{"formula": "a single B adatom on monolayer WSe2", "xc": "r2SCAN+rVV10", "remark": "a lower site may have been missed", "adatom–Se bond length (shortest) at the lowest-barrier diffusion transition state [Å]": 2.13, "height h at the TS of the most favorable hop, above the top atom of the clean surface [Å]": 2.07, "Bader charge in the transition state (TS) of the easiest hop [e]": 0.09, "absolute value of the Hirshfeld-projected spin moment on the adatom, easiest-hop TS [μB]": 0.56}
{"formula": "a single Si adatom on monolayer 1T-HfSe2", "xc": "r2SCAN+rVV10", "remark": "may depend on the cell and k-mesh", "adatom–Se bond length (shortest) at the lowest-barrier diffusion transition state [Å]": 2.39, "height h at the TS of the most favorable hop, above the top atom of the clean surface [Å]": 1.31, "Bader charge in the transition state (TS) of the easiest hop [e]": 0.87, "absolute value of the Hirshfeld-projected spin moment on the adatom, easiest-hop TS [μB]": 0.18}